r²SCAN gives BaCuVS3 (Cmcm) a main component V<sub>zz</sub> of the EFG tensor at Ba of 5.85 ×10²¹ V/m², a quadrupole asymmetry parameter for barium of 0.40, a Ba quadrupolar coupling magnitude of 33.4 MHz, a position of the highest-frequency peak in the barium NQR spectrum of 17.1 MHz, a main component V<sub>zz</sub> of the EFG tensor at Cu of 1.79 ×10²¹ V/m² and a quadrupole asymmetry parameter for copper of 0.15.
r²SCAN gives TbCuS<sub>2</sub> (P2<sub>1</sub>/c) a main component V<sub>zz</sub> of the EFG tensor at Cu of 1.29 ×10²¹ V/m², a quadrupole asymmetry parameter for copper of 0.65, a Cu quadrupolar coupling magnitude of 6.87 MHz and a position of the highest-frequency peak in the copper NQR spectrum of 3.67 MHz.
r²SCAN gives SrCm<sub>2</sub>O<sub>4</sub> (Cmcm) a main component V<sub>zz</sub> of the EFG tensor at Sr of 6.74 ×10²¹ V/m², a quadrupole asymmetry parameter for strontium of 0.54, a Sr quadrupolar coupling magnitude of 49.7 MHz and a position of the highest-frequency peak in the strontium NQR spectrum of 8.08 MHz.
r²SCAN predicts that Mg<sub>6</sub>Ir<sub>2</sub>Zn (P4<sub>2</sub>/mnm) has a main component V<sub>zz</sub> of the EFG tensor at Zn of 6.60 ×10²¹ V/m², a quadrupole asymmetry parameter for zinc of 0.01, a Zn quadrupolar coupling magnitude of 19.5 MHz and a position of the highest-frequency peak in the zinc NQR spectrum of 5.85 MHz.
r²SCAN predicts that YHfTiIr<sub>2</sub> (I-4m2) has a main component V<sub>zz</sub> of the EFG tensor at Ti of 2.59 ×10²¹ V/m², a quadrupole asymmetry parameter for titanium of 0.00, a Ti quadrupolar coupling magnitude of 15.5 MHz and a position of the highest-frequency peak in the titanium NQR spectrum of 3.31 MHz.
r²SCAN gives AgInHfS<sub>4</sub> (Imma) a main component V<sub>zz</sub> of the EFG tensor at Hf of -3.82 ×10²¹ V/m², a quadrupole asymmetry parameter for hafnium of 0.88, a Hf quadrupolar coupling magnitude of 312 MHz and a position of the highest-frequency peak in the hafnium NQR spectrum of 61.2 MHz.
r²SCAN predicts that MgZn<sub>4</sub>Al (Immm) has a main component V<sub>zz</sub> of the EFG tensor at Mg of -0.15 ×10²¹ V/m², a quadrupole asymmetry parameter for magnesium of 0.17, a Mg quadrupolar coupling magnitude of 0.721 MHz, a position of the highest-frequency peak in the magnesium NQR spectrum of 0.215 MHz, a main component V<sub>zz</sub> of the EFG tensor at Zn of 4.73 ×10²¹ V/m² and a quadrupole asymmetry parameter for zinc of 0.05.
r2SCAN+U+rVV10 predicts that Ca<sub>3</sub>MnI<sub>8</sub> (R-3m) has a main component V<sub>zz</sub> of the EFG tensor at Ca of 0.51 ×10²¹ V/m², a quadrupole asymmetry parameter for calcium of 0.05, a Ca quadrupolar coupling magnitude of 0.506 MHz, a position of the highest-frequency peak in the calcium NQR spectrum of 0.108 MHz, a main component V<sub>zz</sub> of the EFG tensor at Mn of -0.074 ×10²¹ V/m² and a quadrupole asymmetry parameter for manganese of 0.03.